Calculated properties

a-SiO2 surface at a coverage of 4.1 OH/nm², band of the O-H stretch of hydrogen-bonded OH bonded to Si (the 2nd highest in wavenumber of 3 such; one mode per cell) at the reacting site before the step O-H* + SiMe3Cl → O-SiMe3* + HCl, cell area 1.5 nm² / GGA-PBEsol (remark: such values missed their lab check in r2SCAN+rVV10; one small patch, and a learned potential made the glass) / ω_harm 3334 1/cm
gas-phase reaction Y(iPr)3 → YH(iPr)2 + propene / transition-state theory on ωB97M(2)//PBE0-D3(BJ) (remark: not checked against measurements; the saddle lies below the separated products) / log10 of the high-pressure-limit rate constant in s⁻¹ at 200 °C 5.6 / log10 of the high-pressure-limit rate constant in s⁻¹ at 300 °C 6.8 / log10 of the high-pressure-limit rate constant in s⁻¹ at 400 °C 7.7
pair of neutral Mn and Cd atoms in vacuum, lowest-energy electronic solution found, vs. two non-interacting atoms / scalar-relativistic LDA (remark: not checked against measurements) / potential energy of interaction with the atoms 1.3 Å apart 40.39 eV / potential energy of interaction with the atoms 1.4 Å apart 27.19 eV / potential energy of interaction with the atoms 1.5 Å apart 18.18 eV / potential energy of interaction with the atoms 1.6 Å apart 12.08 eV / potential energy of interaction with the atoms 1.8 Å apart 5.134 eV / potential energy of interaction with the atoms 2 Å apart 2.036 eV
Σ17(223) symmetric grain boundary with a [1-10] tilt axis in FCC Cu / r²SCAN (remark: this method missed its lab check) / grain boundary energy 0.703 J/m2 / ΔV/A 0.08 Å
added oxygen atom in amorphous MoN, zero-point energy omitted, average of the model structures / RPBE on rescaled r²SCAN geometries (remark: not checked against measurements; a most stable site has a host atom moved to another place, and a lower one may have been missed; a learned potential made the glass) / dissolution energy per atom from gaseous triplet O2 at the most stable site -2.37 eV
a-InGaZnO4 model prepared by cooling at 270 K/ps, O atom (neighbours Zn at 1.96 Å (which has 2 O), Zn at 1.97 Å (4 O), In at 2.16 Å (6 O), In at 2.23 Å (5 O); 3.18 Å from the defect) at interstitial H (charge -1; as H on metal; nearest metals Zn at 1.6 Å, Ga at 2.4 Å, Ga at 2.6 Å, Zn at 3.3 Å and Zn at 3.4 Å) / r²SCAN (remark: not checked against measurements; a learned potential made the glass; usually not the lowest form at this charge; includes a lasting rearrangement of the glass; without the cell's charged background, about 0.2 eV higher per unit of positive charge; with the core hole its sign may differ) / initial-state O 1s core-level shift (CLS) from the mean O binding energy in the defect-free film 0.28 eV / initial-state ΔBE(O 1s) vs. the same atom without the defect 0.72 eV
F⁻-induced Si–Ge bond scission in the SiGe model cluster SiH2(OH)-GeH3 in water, extra explicit waters: 3, etchant: 1 M, mechanism: associative / LC-ωPBE-D3(BJ)/SMD//B3LYP-D4 (remark: this method missed its lab check; rough, as its top isn't a saddle; ωB97M-V's barriers for Ge and SiGe are far above those from measured etch rates) / Gibbs free energy barrier at 25 °C (largest rise from the reactants or any preceding minimum) 59.1 kJ/mol / common logarithm of the transition-state theory (TST) rate per bond per second in 1 molar etchant at 25 °C 2.4
amorphous Si3N4 with 4.3 NH2 and 4.3 NH per 100 Å² of surface, reaction [C2H3O2]* + Mo(cht)(CO)3 → [C2H3O2]Mo(cht)(CO)2* + CO (Mo(cht)(CO)3 = tricarbonyl(cycloheptatriene)molybdenum) at a full inhibitor layer of acetic acid (bound by AcOH + NH2* → C2H3O2* + NH3; 4.3 per nm²), less one molecule per cell,, surface cell area 1.16 nm², p = 10 Pa / transition-state theory on rev-vdW-DF2//r²SCAN+rVV10 (remark: not checked against measurements; an unconfirmed saddle; its edge-sharing tetrahedra may be unusually reactive; one patch of a glass that a learned potential made; the separated products may be too high; the slab has a lower form; with estimated vibrations) / log10(r_net / s⁻¹) per site at 150 °C, competing reactions neglected -13.1 / log10(r_net / s⁻¹) per site at 250 °C, competing reactions neglected -10.9 / log10(r_net / s⁻¹) per site at 350 °C, competing reactions neglected -9.3
alpha-Al2O3, substitutional Cr impurity at the Al site (Cr(Al)), using elemental reference phases for the atomic chemical potentials / rev-vdW-DF2 with HSE06 band edges (remark: not checked against measurements) / defect formation energy E^f for a mid-gap Fermi level 3.00 eV / q minimizing the formation energy E_f(q) at EF = Eg/2 above the VBM 0.00 e
gaseous AlCpMe2, name: (cyclopentadienyl)dimethylaluminium / ωB97M-V//ωB97X-D3(BJ) (remark: the ion is at best metastable) / Al 3p character of the added electron's orbital after structural rearrangement of the anion 53 % / Al 3s character of the added electron's orbital after structural rearrangement of the anion 17 % / C 2p character of the added electron's orbital after structural rearrangement of the anion 11 % / H 1s character of the added electron's orbital after structural rearrangement of the anion 6 % / fraction of the rearranged anion's excess-electron orbital lying outside the occupied free-atom shells 10 % / RMS radius of the excess-electron orbital in the rearranged anion 2.5 Å
the gas-phase dissociative ionization e⁻ + Mo(iPrCp)2H2 → Mo(iPrCp)2H⁺ (rearranged) + H + 2 e⁻ / PBE0-D3(BJ)//ωB97X-D3(BJ) (remark: not checked against measurements; a ground state's spin is unsure) / 0 K thermochemical threshold energy 8.47 eV
aqueous-phase Ge–H bond breaking by F⁻ attack on a GeH(GeH3)2–H cluster representing germanium, no further explicit waters, etchant at 1 mol/L, direct path with no adduct / PBE0-D3(BJ)/SMD//B3LYP-D4 (remark: this method missed its lab check; no saddle was found, so a constrained structure stands in for it; in ωB97M-V/SMD it lies below a neighboring minimum, so is no barrier from that side; with so few waters the separated reactants lie too high, so the etchant seems too reactive) / free-energy barrier from the separated reactants for Ge–F bond formation and Ge–H bond cleavage at 25 °C 117.6 kJ/mol
cyclo[CCCH2CH2CCCH2CH]* on Ru(0001) / RPBE//rev-vdW-DF2 (remark: the same calculation in rev-vdW-DF2 missed its lab check) / reaction energy of formation from gaseous CH4 and gaseous H2 10.11 eV
single Cr atom on freestanding 1T-ZrS2 monolayer with two S vacancies at nearest sites on opposite faces / HSE06+rVV10 on r²SCAN+rVV10 geometries (remark: the same calculation in r2SCAN+rVV10 missed its lab check; the empty opening is metastable) / binding energy at the global-minimum site with respect to the free atom, positive if bound 2.56 eV / saddle-point energy for permeation relative to the free atom -1.17 eV / ΔE_min (ref. adatom on pristine sheet) -0.06 eV / transition-state energy of through-layer migration, adatom on the pristine layer as reference 1.33 eV
atomic N adsorbed on W(110), with half a layer of O in threefold hollows (2×1), surface coverage 0.88 /nm² / r²SCAN+rVV10 (remark: a bond of the surface opens) / surface preparation energy (distortion to the adsorption geometry) 0.71 eV / interaction energy of the deformed adsorbate and surface -6.92 eV / nonlocal correlation contribution to the adsorption energy (dispersion) -0.14 eV / ΔE_ZPE on adsorption 0.10 eV / highest normal-mode wavenumber of the adsorbate in the harmonic approximation 615 1/cm
hydroxyl-covered monoclinic HfO2(-111) with OH densities of 2.3 nm⁻² (terminal) and 2.3 nm⁻² (bridging), surface O atom (bonded to 2 Hf, and to Si of the adsorbate; 0.6 Å below the adsorbate-free surface's top heavy atom) beside the adsorbed product of the step O-H* + SiMe3(NMe2) → O-SiMe3* + HNMe2, at a coverage of 0.76/nm² / PBEsol ΔSCF on r²SCAN+rVV10 geometries (remark: its lab check passed, but had no case like this; the product may have lower forms) / O 1s XPS peak position on a binding-energy scale zeroed at the adsorbate-free surface's vacuum level and calibrated with one measured line 536.14 eV / EB(O 1s) − EB(substrate O 1s) 0.79 eV
SiF3-SiH3 + HO2⁻ reaction in water (Si–Si bond oxidation, silicon cluster model), stepwise oxidative pathway, 1 M etchant, 3 added explicit waters / PBE0-D3(BJ)/SMD//B3LYP-D4 (remark: this method missed its lab check) / G(reactant complex) − G(separated reactants) at 25 °C 22.1 kJ/mol / ΔG(INT1, adduct) at 25 °C relative to separated reactants 11.1 kJ/mol / ΔG(IM2) relative to isolated reactants (adduct, T = 25 °C) -60.2 kJ/mol / free energy of TS3 with respect to the isolated reactants at 25 °C for Si–O bond formation with 3 hydrogen transfers 2.4 kJ/mol / Int3 adduct free energy vs. free reactants (25 °C) -26.1 kJ/mol / G(INT4, adduct) − G(separated reactants) at 25 °C -51.7 kJ/mol
surface dissociation step TiHF* + * → TiF* + H* on N/Ti-terminated TiN(100) / harmonic transition-state theory on r²SCAN+rVV10//rev-vdW-DF2 (remark: the same calculation in rev-vdW-DF2 missed its lab check on barriers) / log10 k_fwd (s⁻¹) at 200 °C -5.4 / log10 k_fwd (s⁻¹) at 300 °C -2.2 / log10 k_fwd (s⁻¹) at 400 °C 0.1 / log10 of the reverse rate constant in s⁻¹ at 300 °C, per site at unit coverages 9.1
hexagonal La2O3, substitutional Cr impurity at the La site (Cr(La)) / r²SCAN / chromium Bader net charge at a total defect charge of +3 2.19 e / chromium Bader net charge at a total defect charge of +2 2.10 e / chromium Bader net charge at a total defect charge of +1 1.96 e / chromium Bader net charge at a total defect charge of 0 1.76 e / chromium Bader net charge at a total defect charge of -1 1.36 e / chromium Bader net charge at a total defect charge of -2 0.99 e
the gas-phase abstraction MoO2I2 + SiCl3 → MoO2I + SiCl3I / PBE0-D3(BJ)//ωB97X-D3(BJ) (remark: the same calculation in ωB97M-V missed its lab check on activation energies; part of the path wasn't followed, so the barrier may be higher) / transition-state enthalpy at 298 K (relative to the separated reactants, doublet path) -13.9 kJ/mol
amorphous In-Ga-Zn oxide (In:Ga:Zn = 4:2:3), O atom (bonded to 1 In and 2 Zn; to 1 In and 3 Zn without the defect; 3.29 Å from the defect) at interstitial H (charge -1; as a hydroxyl; nearest metals Ga at 2.4 Å, Zn at 2.6 Å, Zn at 2.8 Å, In at 2.9 Å and Ga at 3.0 Å) / HSE06 on r²SCAN geometries (remark: such values missed their lab check; a learned potential made the glass; metals trap two of the electrons, and in HSE06 such forms are almost never as stable as charge +1) / ¹⁷O quadrupole coupling C_Q (eQV_zz/h) 4.15 MHz
gaseous TaEtCl4, name: tetrachloro(ethyl)tantalum / ωB97M-V//ωB97X-D3(BJ) / ΔE_relax (cation, neutral geometry → cation geometry) -1.55 eV / E(anion, optimized) − E(anion, neutral geometry) -0.29 eV
reaction cyclo[C(CCH2)CCHCHCH]* → cyclo[C(C)CCHCHCH]* + CH2* on Ni/Si-terminated NiSi(111) / harmonic transition-state theory on RPBE//rev-vdW-DF2 (remark: the barrier may be too low, as DFT didn't follow the whole path) / log10 k_fwd (s⁻¹) at 200 °C 0.8 / log10 k_fwd (s⁻¹) at 300 °C 3.1 / log10 k_fwd (s⁻¹) at 400 °C 4.7
amorphous InGaZnO_x (In/Ga/Zn molar ratio 1/3/2), O atom (bonded to 1 In, 1 Ga and 2 Zn at 1.93 to 2.32 Å), pristine, quenched model 1 / HSE06 on r²SCAN geometries (remark: such values missed their lab check; a learned potential made the glass) / ¹⁷O quadrupole coupling C_Q (eQV_zz/h) -4.50 MHz